According to r2SCAN+rVV10, a surface Cu atom (bonded to 8 Cu, and to Cl and Zr of the adsorbate; 0.1 Å above the adsorbate-free surface's top heavy atom; one of 4 alike) beside intact adsorbed ZrCl4 on clean (100) surface of copper (θ = 0.99 nm⁻²) has a shortest Cu–Cu bond of 2.52 Å, a maximum Cu–Cu bond length of 2.58 Å, a distance from surface Cu to the bonded Cl atom of the adsorbate of 2.39 Å and a distance from surface Cu to the bonded Zr atom of the adsorbate of 3.21 Å.